Calculated properties

| compound | system | functional | remark | result |
|---|---|---|---|---|
| alpha-gallium nitride | gallium vacancy neighboring a nitrogen vacancy, charge +3, spin 3/2, about Cs symmetry, nucleus: Ga with 4 N at 1.93 to 1.95 Å, 1.94 Å from the atom with the most spin, mean of 2 alike | DD-PBE0 on HSE06 geometries | a state with opposed spins is lower; the ground state is unsure | quadrupole coupling eQVzz/h of ⁶⁹Ga 12.7 MHz; net spin on the atom (in its Voronoi cell) -0.004 electrons |
| ligand-exchange pathway from SiBr$_4$ + AlH(CH$_3$)$_2$ to SiHBr$_3$ + Al(CH$_3$)$_2$Br in the gas phase | - | transition-state theory with Eckart tunneling on r²SCAN-D4//ωB97X-D3(BJ) | not checked against measurements; overstated, as the saddle lies below the reactants | log10 of the rate constant in cm³ molecule⁻¹ s⁻¹ (100 °C, high-pressure limit) -14.7; log10 of the rate constant in cm³ molecule⁻¹ s⁻¹ (200 °C, high-pressure limit) -14.7; log10 of the rate constant in cm³ molecule⁻¹ s⁻¹ (300 °C, high-pressure limit) -14.7; log10 of the rate constant in cm³ molecule⁻¹ s⁻¹ (400 °C, high-pressure limit) -14.6 |